Nb(110) on a tetragonal zirconia-type HfO2(101) substrate
functional: r²SCAN+rVV10
spacing: 1.38 Å

tetragonal AlInP2(100) [zincblende (110)] covered by tetragonal SnO2(100), fit 2
functional: r²SCAN+rVV10 with HSE06 band edges
valence offset (film less substrate): -2.83 eV
conduction offset (film less substrate): -2.17 eV

cubic CaO(100)/trigonal AlAsO4(01-12) interface
functional: r²SCAN+rVV10
shortest distance across: 1.78 Å

cubic NaCl(100)/orthorhombic HfGeTe4(010) interface, fit 2
functional: r²SCAN+rVV10
work of separation: 0.144 J/m²
shortest distance across: 3.18 Å
interface dipole: 0.0202 eV

cubic MgO(100)/tetragonal BaZrN2(001) interface
functional: r²SCAN+rVV10
work of separation: 0.700 J/m²
shortest distance across: 2.32 Å
interface dipole: 1.77 eV

Fd-3m TiW(110) [bcc (110)] on F-43m GaN(110)
functional: r²SCAN+rVV10
shortest distance across: 2.17 Å
interface dipole: 0.636 eV

cubic NaBr(100)/rhombohedral Ba3V2O8(0001) interface
functional: r²SCAN+rVV10
work of separation: 0.395 J/m²
shortest distance across: 2.22 Å
interface dipole: 1.94 eV

MoS2 monolayer/Tl(0001) interface
functional: r²SCAN+rVV10
unrelaxed work of separation: 0.498 J/m²
spacing: 3.06 Å
work function of the contact: 3.56 eV
change of vacuum level on adding the sheet: 0.902 eV

In4GaN5 (Cmc21)
functional: r²SCAN
volume: 14.6 Å³ per atom

P63/m Nb3Te4(10-10) on P4/nmm WO3(001)
functional: r²SCAN+rVV10
shortest distance across: 1.94 Å
interface dipole: -2.53 eV

Pt3Co gate on amorphous SiO2
functional: r²SCAN with HSE06 band edges
remark: a learned potential made the glass; doubtful
hole barrier: 4.16 eV

P-3m1 TiSe2(0001) on F-43m ZnSe(100)
functional: r²SCAN+rVV10
shortest distance across: 2.70 Å
interface dipole: -0.209 eV